With r2SCAN+rVV10 on r2SCAN geometries, we obtain for one impact of a neutral 25 eV Ar atom on Si3N4 (amorphous, rearranged, with NH2 and NH) (incident along the normal, aimed at a point 0.1 Å from the highest Si atom, on a line that passes 0.60 Å from H 0.7 Å above the top and 0.66 Å from N at the top, slab at 0 K, at the moment of the greatest force on the projectile) (remark: not checked against measurements; one trajectory, not a mean; a learned potential made the glass) a system potential energy measured from that of the unperturbed target and the free projectile of 7.57 eV.
Calculations on one impact of a neutral 25 eV Ar atom on Cl-passivated 2×1 Si(100) surface with each dimer atom capped by a single Cl (incident along the normal, aimed at a point 0.1 Å from the highest Si atom, on a line that passes 0.75 Å from Cl 1.9 Å above the top and 0.10 Å from Si at the top, slab at 0 K, at the moment of the greatest force on the projectile) with PBEsol on r2SCAN geometries (remark: not checked against measurements; one trajectory, not a mean) yield a system potential energy measured from that of the unperturbed target and the free projectile of 10.01 eV.
With PBEsol on r2SCAN geometries, we obtain for one impact of a neutral 8 eV He atom on clean (100) surface of tungsten (incident along the normal, on a line that passes 0.90 Å from W at the top and 1.31 Å from W 1.5 Å below the top, slab at 0 K, at the moment of the greatest force on the projectile) (remark: not checked against measurements; one trajectory, not a mean) a system potential energy measured from that of the unperturbed target and the free projectile of 5.44 eV.
Calculations on one impact of a neutral 14.3 eV Xe atom on bare Pt(111) (incident at 45° from the normal, on a line that passes 1.63 Å from Pt at the top and 1.95 Å from Pt at the top, slab at 0 K, at the moment of the greatest force on the projectile) with r2SCAN meta-GGA (remark: not checked against measurements; one trajectory, not a mean) yield a system potential energy measured from that of the unperturbed target and the free projectile of 4.99 eV.